First-principles data

reaction 1/2 [ScCl3]2(g) + 5/2 SiH2I2(g) → ScSi(s) + 3/2 SiCl2(g) + 5/2 H2(g) + 5 I(g) by CCSD(T) with measured sublimation enthalpies and rev-vdW-DF2's formation energy of the solid → reaction enthalpy at 298 K 12.15 eV
deposition of W(s) from WCl$_5$(g) and 5/2 CH$_3$CH$_2$OH(g), releasing 5/2 CH$_3$CHO(g) and 5 HCl(g) by ωB97M(2) with measured sublimation enthalpies (remark: the same calculation in ωB97M-V missed its lab check) → reaction enthalpy at 298 K 2.10 eV